Simulation summary

bare (010) surface of NiSi (space group Pnma, b < a and b < c), surface Ni atom (bonded to 4 Si, and to C of the adsorbate; 0.2 Å above the adsorbate-free surface's top heavy atom) beside reacted Cr(CO)6 (split into C5CrO5 (on Ni and Si) and CO (on Ni)), surface coverage 0.89 nm⁻² by PBEsol ΔSCF on r2SCAN+rVV10 geometries (remark: its lab check passed, but had no case like this; the thin slab distorts; the surface is metastable, as it has a lower form; its calibration, in a metal, may not carry over; other products may be lower) -> core-level Ni 2p3/2 binding energy (from the Fermi level, calibrated to one measured line) 853.68 eV
cleavage of hydrogen from surface-bound SiHN(CH3)2, with SiN(CH3)2 and H both staying adsorbed, on Mo5Si3(110) terminated by silicon by harmonic transition-state theory on r2SCAN+rVV10//rev-vdW-DF2 (remark: the same calculation in rev-vdW-DF2 missed its lab check on barriers) -> log10 of the forward rate constant in s⁻¹ (200 °C) 8.0, log10 of the forward rate constant in s⁻¹ (300 °C) 8.9, log10 of the forward rate constant in s⁻¹ (400 °C) 9.6, log10 of the backward rate constant in s⁻¹ (300 °C, per site at unit coverages) 5.5
rs-GaN with 16.7 cation% Dy, cell and ions relaxed to zero stress, single Ga40Dy8N48 SQS cell by DFT (LDA) (remark: the same calculation in r2SCAN+rVV10 missed its lab check) -> energy relative to the wurtzite phase 605.0 meV per formula unit
gas-phase reaction Hf(CH3O)(MeCp)2(CH3) + HOSiH2OSiH2OH → Hf(OSiH2OSiH2OH)(CH3O)(MeCp)(CH3) + MeCpH, second reactant: a molecular model of a pair of neighbouring silanols; surface modeled: silica; MeCpH: 1-methylcyclopentadiene by ωB97X-D3(BJ) -> H-C distance (new bond in the second product) 1.11 Å, H-C Mayer bond order (new bond in the second product) 0.92
Si(100)-(2×1), with one OH and one H on each dimer, and every OH on the same side of the row, etch step (*Si)2(*SiH)Si(OH) + HBr(g) → (*Si)2(*SiH)SiBr + H2O(g) (HBr replacing OH), 1.18 nm² cell by RPBE//r2SCAN+rVV10 (remark: r2SCAN+rVV10 missed its lab check on barriers; a higher saddle may lie on the way; the saddle covers only a later part of the step; the saddle covers only part of the step) -> reverse barrier (from the adsorbed products) 0.81 eV
contact between Al-terminated and Al2-terminated (110) faces of theta-phase CuAl2 with 8.2 silicon atoms per square nanometer in between, lower layer first, close-packed rows parallel by r2SCAN + Landauer transport (remark: this method missed its lab check on sharp joins of pure metals; an idealized interface) -> specific resistance 0.761 fΩ m², mean electron reflection probability 40.5 %, Landauer conductance per area 0.5323 ×10¹⁵ S/m²
one Mo atom on free-standing monolayer 1H-MoS2 with two neighbouring empty S columns by r2SCAN+rVV10 (remark: this method missed its lab check; a lower path may be missing) -> energy relative to the free atom (at the transition state for passing through) -2.74 eV, energy relative to bulk Mo (at the transition state for passing through) 3.25 eV, energy relative to an adatom on the pristine sheet (at the transition state for passing through) -1.56 eV
fluorinated anatase TiO2(101) (10.3 F nm⁻²), reaction Ti* + 4 F* + 2 Sn(acac)2(g) → Ti vacancy + TiF2(acac)2(g) + 2 SnF(acac)(g) at a top Ti atom (originally bonded to 4 O and 2 F), 1.16 nm² supercell by RPBE//r2SCAN+rVV10 (remark: r2SCAN+rVV10 missed its lab check on which materials etch) -> overall reaction energy per atom removed 0.75 eV
amorphous Si3N4 with 4.3 NH2 and 4.3 NH per nm², reaction N-H* + TiCl4 → N-TiCl3* + HCl at a full inhibitor layer of acetylacetone (enol) (bound by Hacac + NH2* → C5H7O2* + NH3; 3.4 per nm²), less one molecule per cell,, 1.16 nm² cell by r2SCAN+rVV10 (remark: one patch of a glass that a learned potential made; the slab has a lower form) -> Bader charge of the reacting N atom at the transition state -1.65 e, Bader charge of the reacting H atom at the transition state 0.34 e, Bader charge of the reacting Ti atom at the transition state 2.14 e, Bader charge of the reacting Cl atom at the transition state -0.38 e
monoclinic Al8Mo3 (C2/m, No. 12) by r2SCAN + Boltzmann transport (remark: this method missed its lab check; it has a gap in HSE06, so may be no metal) -> electron mean free path at 295 K, as ρλ over the phonon-limited resistivity (xx, along a) 21.4 nm, electron mean free path at 295 K, as ρλ over the phonon-limited resistivity (yy, along b) 17.9 nm, electron mean free path at 295 K, as ρλ over the phonon-limited resistivity (zz) 24.6 nm, current-weighted electron mean free path at 295 K (xx, along a) 32.8 nm, current-weighted electron mean free path at 295 K (yy, along b) 29.6 nm, current-weighted electron mean free path at 295 K (zz) 36.8 nm
amorphous InGaZnO_x (In/Ga/Zn molar ratio 3/1/1), O atom (bonded to 1 In, 1 Ga and 1 Zn; 3.99 Å from the defect) at interstitial H (charge -1; as a hydroxyl; nearest metals Zn at 2.3 Å, Zn at 2.4 Å, Ga at 2.5 Å, Ga at 2.6 Å and In at 2.6 Å) by DFT-r2SCAN (remark: not checked against measurements; a learned potential made the glass; it may ionize in a larger cell; metals trap two of the electrons, and in HSE06 such forms are almost never as stable as charge +1; without the cell's charged background, about 0.2 eV higher per unit of positive charge; with the core hole its sign may differ) -> initial-state O 1s binding-energy shift (relative to its element's mean in the defect-free film) 0.05 eV, initial-state O 1s binding-energy shift (relative to the same atom without the defect) 0.09 eV
rhombohedral ZnInGaO4 (R3m, No. 160), Au_In, modeled as ordered, 1 x 10^20 defects per cm^3 of charge +2, ignoring phonon scattering by free carriers, mean over all directions by PBEsol (partly with r2SCAN force constants) + T-matrix and Boltzmann transport (remark: the same calculation in r2SCAN missed its lab check on dopants that give free carriers; the change in the bonds probably reaches beyond the atoms calculated; the real, disordered material conducts heat much less well) -> lattice thermal conductivity at 300 K (with only the defect's mass change) 20.9 W/(m K)
surface reaction NH3_ads → NH2_ads + H_ads on Mo(110) with 6.2 × 10¹⁴ cm⁻² of preadsorbed Br, supercell area of 1.12 nm² by harmonic transition-state theory on rev-vdW-DF2 (remark: this method missed its lab check on clean surfaces' barriers; any barrier to entering the layer is left out) -> log10 of the reaction probability per collision from the gas (300 °C, if the layer doesn't block it) -1.6
4H-SiC (P63mc), W on Si's site, 4H polytype, charge +1, spin 1/2, on the quasi-cubic site of Si, about Cs symmetry, nucleus: Si with 4 C at 1.87 to 1.90 Å, 3.09 Å from the atom with the most spin by DD-PBE0 on HSE06 geometries -> net spin on the atom (in its Voronoi cell) 0.022 electrons
Al(CH3O)I adsorbed on Al-terminated Al3Ta(110) by RPBE//rev-vdW-DF2 (remark: the same calculation in rev-vdW-DF2 missed its lab check) -> formation energy (against Al(s), CH4(g), H2O(g), HI(g) and H2(g)) -1.31 eV
gas-phase dissociation Ti(MeCp)Cl3 → TiCl3 + MeCp by r2SCAN-D4//ωB97X-D3(BJ) (remark: not checked against measurements) -> bond dissociation energy at 0 K 3.20 eV
amorphous In-Ga-Zn oxide (In:Ga:Zn = 1:1:2), In atom (bonded to 5 O; 2.94 Å from the defect) at an O vacancy (charge 0; the missing O was bonded to 1 Ga and 3 Zn; nearest metals Ga at 1.4 Å, Zn at 1.7 Å, Zn at 2.0 Å, Zn at 2.2 Å and In at 2.9 Å) by DFT-r2SCAN (remark: not checked against measurements; a learned potential made the glass; with the core hole its sign may differ) -> initial-state In 1s binding-energy shift (relative to its element's mean in the defect-free film) 0.20 eV, initial-state In 1s binding-energy shift (relative to the same atom without the defect) -0.06 eV
amorphous SiO2 with 4.1×10¹⁴ OH/cm², tris(acetylacetonato)iridium adsorbed on a full inhibitor layer of (dimethylamino)trimethylsilane (bound by SiMe3(NMe2) + H* → SiC3H9* + C2H7N; 2.8 per nm²), surface cell area 1.45 nm² by transition-state theory on HSE06-D3(BJ)//r2SCAN+rVV10 (remark: not checked against measurements; crowded by its periodic images; one patch of a glass that a learned potential made; the slab has a lower form; with estimated vibrations) -> Arrhenius activation energy of molecular desorption (250 °C) 0.85 eV, log10 of the rate constant of molecular desorption in s⁻¹ (150 °C) 8.7, log10 of the rate constant of molecular desorption in s⁻¹ (250 °C) 10.7, log10 of the rate constant of molecular desorption in s⁻¹ (350 °C) 12.0
amorphous In-Zn oxide (In:Zn = 1:3), metal with a share of the trapped electrons at interstitial H (charge -1; with two electrons trapped on metals) by DFT-r2SCAN (remark: such values missed their lab check; a learned potential made the glass; most sites may ionize in a larger cell; some sites include a lasting rearrangement of the glass; most sites are probably less stable than at charge +1) -> size of the quadrupole coupling C_Q of ⁶⁷Zn (mean over 9 sites where that is Zn) 19.1 MHz, size of the quadrupole coupling C_Q of ⁶⁷Zn (lowest of 9 sites where that is Zn) 10.6 MHz, size of the quadrupole coupling C_Q of ⁶⁷Zn (highest of 9 sites where that is Zn) 34.5 MHz, scatter (1σ) of the size of the quadrupole coupling C_Q of ⁶⁷Zn (over 9 sites where that is Zn) 8.1 MHz
gas-phase reaction Ta(N(CH3)2)5 → TaH(N(CH3)2)4 + CH3NCH2 by PBE0-D3(BJ) (remark: not checked against measurements) -> reaction enthalpy at 298 K 163.3 kJ/mol, reaction entropy at 298 K and 1 bar 196 J/(mol K)
adsorbed TiCl4 on clean ZrN(100), associative (non-dissociative) adsorption at 0.73 nm⁻² by r2SCAN+rVV10 -> deformation energy of the surface 0.73 eV, deformation energy of the adsorbate 3.72 eV, interaction energy of the deformed adsorbate and surface -10.38 eV, nonlocal dispersion term of the adsorption energy -0.61 eV, zero-point energy change on adsorption 0.02 eV, highest harmonic wavenumber of the adsorbate 521 cm-1
Os/W interface with (0001)_hcp ∥ (110)_bcc, stacking from bottom to top, 15:14 coincidence cell, strain ≤ 1%, close-packed rows rotated by 11° from one crystal to the next by LAK + Landauer transport (remark: the same calculation in r2SCAN missed its lab check; an idealized interface) -> specific resistance 1.39 fΩ m², mean electron reflection probability (incident from the lower Os) 71.0 %, mean electron reflection probability (incident from the upper W) 42.7 %, Landauer conductance per area 0.4084 ×10¹⁵ S/m²
Al_Ga-H complex near the a-SiO2/a-InGaZnO4 interface, depth in a-InGaZnO4 = 2.6 Å, relative to interface 1 by HISS (remark: one site in one model; not checked against measurements) -> binding energy (positive if bound) relative to a free H atom (Fermi level at the VBM of amorphous InGaZnO4) 6.17 eV, binding energy (positive if bound) relative to a free H atom (Fermi level at mid-gap of amorphous InGaZnO4) 4.39 eV, binding energy (positive if bound) relative to a free H atom (Fermi level at the CBM of amorphous InGaZnO4) 2.62 eV
cubic BN (F-43m, No. 216), shifted (110) antiphase boundary, rigidly shifted along the boundary plane from the ideal structure, periodicity 30 Å by HSE06 on r2SCAN geometries (remark: not checked against measurements) -> calculated band gap narrowing 0.077 eV, valence band edge relative to the perfect crystal's 0.014 eV, conduction band edge relative to the perfect crystal's -0.063 eV, calculated band gap without the fault 5.789 eV